{"formula": "HgAg2SiSe4", "sg": "Pmn2_1", "xc": "r²SCAN", "remark": "doubtful: it includes the strain energy of another functional's geometry", "formation enthalpy [eV per atom]": -0.31}
{"formula": "KBiSTe", "sg": "R3m", "xc": "r²SCAN+D3(BJ)+SOC", "remark": "doubtful: it includes the strain energy of another functional's geometry", "formation enthalpy [eV per atom]": -0.78}
{"formula": "Co5Rh3Ru2", "sg": "P3m1", "xc": "optB86b-vdW", "remark": "doubtful: it includes the strain energy of another functional's geometry", "formation enthalpy [eV per atom]": 0.09}
{"formula": "Mo2HfN3", "sg": "P6_322", "xc": "WC", "remark": "doubtful: it includes the strain energy of another functional's geometry", "formation enthalpy [eV per atom]": -1.16}
{"formula": "Ca4Se3", "sg": "R-3m", "xc": "SG4", "remark": "doubtful: it includes the strain energy of another functional's geometry", "formation enthalpy [eV per atom]": -1.65}
{"formula": "PdBaGe2", "sg": "R-3m", "xc": "WC", "remark": "doubtful: it includes the strain energy of another functional's geometry", "formation enthalpy [eV per atom]": -0.67}
{"formula": "MgCd2Hg2S5", "sg": "Imm2", "xc": "r²SCAN+D3(BJ)-ATM+SOC", "remark": "doubtful: it includes the strain energy of another functional's geometry", "formation enthalpy [eV per atom]": -0.79}
{"formula": "Ta3Nb4CN6", "sg": "I4mm", "xc": "rev-vdW-DF2", "formation enthalpy [eV per atom]": -1.17}
{"formula": "Ag2Au2Sr", "sg": "I4/mmm", "xc": "vdW-DF3-opt2", "remark": "doubtful: it includes the strain energy of another functional's geometry", "formation enthalpy [eV per atom]": -0.39}
{"formula": "Cs8S2TeSe", "sg": "C2/m", "xc": "MACE-MPA-0 (machine-learned potential)", "formation enthalpy [eV per atom]": -1.03}
{"formula": "Au5Cu2", "sg": "C2/c", "xc": "r²SCAN+SOC", "remark": "doubtful: it includes the strain energy of another functional's geometry", "formation enthalpy [eV per atom]": -0.02}
{"formula": "Au2C3Se3", "sg": "P-1", "xc": "GGA-PBEsol", "formation enthalpy [eV per atom]": 0.25}
{"formula": "GaAlSe2", "sg": "Cm", "xc": "HSE06+D3(BJ)", "formation enthalpy [eV per atom]": -0.74}
{"formula": "BiSF", "sg": "P3m1", "xc": "mBEEF", "remark": "doubtful: it includes the strain energy of another functional's geometry", "formation enthalpy [eV per atom]": -1.21}
{"formula": "Ni2Pt5Fe3", "sg": "P2/m", "xc": "BEEF-vdW", "formation enthalpy [eV per atom]": -0.20}
{"formula": "Zn3BeTeS3", "sg": "R3m", "xc": "r²SCAN", "formation enthalpy [eV per atom]": -0.86}